Calculated properties

When orthorhombic SiC in Pnnm (start: r²SCAN, carriers: holes) is calculated with G₀W₀@r2SCAN, with spin-orbit coupling where it matters, at 300 K, the density-of-states mass of the holes by G0W0 is 1.61 mₑ.

We ran G₀W₀@r2SCAN, with spin-orbit coupling where it matters, at 300 K on wurtzite GaSb and found that its density-of-states mass of the holes by G0W0 is 0.21 mₑ.

When ilmenite-type ZnSiO3 in R-3 is calculated with G₀W₀@r2SCAN, with spin-orbit coupling where it matters, at 300 K, the density-of-states mass of the holes by G0W0 is 7.13 mₑ.

We ran G₀W₀@r2SCAN, with spin-orbit coupling where it matters, at 300 K on orthorhombic ordered Ge0.25Si0.75C in Pmc21 and found that its density-of-states mass of the holes by G0W0 is 1.08 mₑ.

When cubic Zr2Y2O7 in Fd-3m (start: r²SCAN, carriers: holes) is calculated with G₀W₀@r2SCAN, with spin-orbit coupling where it matters, at 300 K, the density-of-states mass of the holes by G0W0 is 6.87 mₑ.